* rhombohedral Nb2Ta2Hf in R-3m, rhombohedral, (10-10) face, 10.9 Å thick: HSE near-Fermi-level density of states (DOS, window half-width ≈ 0.2 eV) 0.878 states/eV per atom
* trigonal AgPd2Mg7 in P3m1, trigonal, (11-20) face, 4.6 Å thick: GGA-PBEsol (remark: doubtful) near-Fermi-level density of states (DOS, window half-width ≈ 0.2 eV) 0.449 states/eV per atom
* rhombohedral ordered Hf0.5Zr0.5As0.5P0.5 in R3m, rhombohedral, (11-20) face, 5.5 Å thick: DFT-LDA near-Fermi-level density of states (DOS, window half-width ≈ 0.2 eV) 0.510 states/eV per atom
* hexagonal ScSe in P-6m2, hexagonal, (11-20) face, 16.3 Å thick: HSE near-Fermi-level density of states (DOS, window half-width ≈ 0.2 eV) 0.716 states/eV per atom
* tetragonal Zr2Si in I4/mmm, tetragonal, (001) face, 7.6 Å thick: rVV10 near-Fermi-level density of states (DOS, window half-width ≈ 0.2 eV) 1.204 states/eV per atom
* tetragonal BiSc2O in P4/nmm, tetragonal, (001) face, 8.3 Å thick: r²SCAN near-Fermi-level density of states (DOS, window half-width ≈ 0.2 eV) 0.690 states/eV per atom
* η-Mn3N2 in I4/mmm, (110) surface, 4.0 Å film: r²SCAN (remark: not the ground state) near-Fermi-level density of states (DOS, window half-width ≈ 0.2 eV) 0.581 states/eV per atom, spin polarization P close to the Fermi level 53.90 %, maximum local spin moment 3.742 μB
* cubic GaFeMn2 in Fm-3m, cubic, (110) face, 8.2 Å thick: SOGGA near-Fermi-level density of states (DOS, window half-width ≈ 0.2 eV) 1.141 states/eV per atom, spin polarization P close to the Fermi level 19.26 %, maximum local spin moment 3.196 μB
* tetragonal ZrTiCrN3 in I4mm, tetragonal, (110) face, 4.3 Å thick: GGA-PBEsol near-Fermi-level density of states (DOS, window half-width ≈ 0.2 eV) 0.425 states/eV per atom, spin polarization P close to the Fermi level -12.79 %, maximum local spin moment 1.510 μB
* Pt2YMg, film with its surfaces parallel to the (110) planes, thickness of about 7 Å, with substitution of the outermost Mg by In: rev-vdW-DF2 near-Fermi-level density of states (DOS, window half-width ≈ 0.2 eV) 0.360 states/eV per atom
* CoFe, (110) film, about 8 Å thick, with Mn for the outermost Fe: GGA-PBEsol (remark: doubtful) near-Fermi-level density of states (DOS, window half-width ≈ 0.2 eV) 0.790 states/eV per atom
* rhombohedral Sn2Ag2Mg2Sr in R-3m, rhombohedral, (10-10) face, 5.4 Å thick: GGA-PBEsol near-Fermi-level density of states (DOS, window half-width ≈ 0.2 eV) 0.352 states/eV per atom
* monoclinic PtCaGe in P2_1/c, monoclinic, (001) face, 13.9 Å thick: r²SCAN near-Fermi-level density of states (DOS, window half-width ≈ 0.2 eV) 0.488 states/eV per atom
* tetragonal SnNi6Te2 in I4mm, tetragonal, (100) face, 7.5 Å thick: r²SCAN near-Fermi-level density of states (DOS, window half-width ≈ 0.2 eV) 0.782 states/eV per atom
* tetragonal Ag4Au in I4/mmm, tetragonal, (110) face, 6.1 Å thick: HSE (remark: doubtful) near-Fermi-level density of states (DOS, window half-width ≈ 0.2 eV) 0.296 states/eV per atom
* Ba3In2Ge2 in Immm: r²SCAN near-Fermi-level density of states (DOS, window half-width ≈ 0.2 eV) 0.365 states/eV per atom
* monoclinic Sr6GeN2 in C2/m, monoclinic, (110) face, 9.5 Å thick: rev-vdW-DF2 near-Fermi-level density of states (DOS, window half-width ≈ 0.2 eV) 0.597 states/eV per atom
* tetragonal Sn3Sb2As in I4/mmm, tetragonal, (001) face, 17.9 Å thick: GGA-PBEsol (remark: doubtful) near-Fermi-level density of states (DOS, window half-width ≈ 0.2 eV) 0.513 states/eV per atom
* orthorhombic InCu5 in Cmmm, orthorhombic, (100) face, 3.8 Å thick: vdW-DF-C09 (remark: doubtful) near-Fermi-level density of states (DOS, window half-width ≈ 0.2 eV) 0.297 states/eV per atom
* rhombohedral Sn4ZnCo2 in R-3m, rhombohedral, (10-11) face, 3.6 Å thick: r²SCAN (remark: doubtful) near-Fermi-level density of states (DOS, window half-width ≈ 0.2 eV) 0.773 states/eV per atom
* tetragonal ordered Hf1.5Ti0.5Pd in P4mm, tetragonal, (110) face, 9.1 Å thick: r²SCAN+SOC near-Fermi-level density of states (DOS, window half-width ≈ 0.2 eV) 0.837 states/eV per atom
* orthorhombic Sn2Ni in Pnma, orthorhombic, (100) face, 10.1 Å thick: r²SCAN+rVV10 near-Fermi-level density of states (DOS, window half-width ≈ 0.2 eV) 0.603 states/eV per atom
* tetragonal RhLaMgSi2 in I-4m2, tetragonal, (100) face, 6.2 Å thick: HISS near-Fermi-level density of states (DOS, window half-width ≈ 0.2 eV) 0.403 states/eV per atom
* orthorhombic NiRu2Mo in Imm2, orthorhombic, (100) face, 5.4 Å thick: r²SCAN near-Fermi-level density of states (DOS, window half-width ≈ 0.2 eV) 1.351 states/eV per atom
* trigonal Pd3Sc2Mg in P-3m1, trigonal, (10-10) face, 11.9 Å thick: r²SCAN near-Fermi-level density of states (DOS, window half-width ≈ 0.2 eV) 0.570 states/eV per atom
* tetragonal AgSr4 in I4/m, tetragonal: HSE03 near-Fermi-level density of states (DOS, window half-width ≈ 0.2 eV) 1.073 states/eV per atom
* rhombohedral Ga2InLa4 in R-3m, rhombohedral, (10-11) face, 4.5 Å thick: HSE near-Fermi-level density of states (DOS, window half-width ≈ 0.2 eV) 0.996 states/eV per atom
* NbTi2C3 in P-3m1, (10-10) surface, 13.3 Å film: r²SCAN+SOC near-Fermi-level density of states (DOS, window half-width ≈ 0.2 eV) 0.208 states/eV per atom
* monoclinic Zn6Pd5 in C2/m, monoclinic, (010) face, 12.8 Å thick: HISS near-Fermi-level density of states (DOS, window half-width ≈ 0.2 eV) 0.234 states/eV per atom
* tetragonal Ga3Nb5 in I4/mcm, tetragonal, (101) face, 6.8 Å thick: r²SCAN+SOC near-Fermi-level density of states (DOS, window half-width ≈ 0.2 eV) 0.801 states/eV per atom
* cubic Mn2WSi in Fm-3m, cubic: r²SCAN (remark: doubtful) near-Fermi-level density of states (DOS, window half-width ≈ 0.2 eV) 0.341 states/eV per atom
* orthorhombic Pd2Sc2Ge3 in Cmcm, orthorhombic, (110) face, 7.8 Å thick: HSEsol near-Fermi-level density of states (DOS, window half-width ≈ 0.2 eV) 0.430 states/eV per atom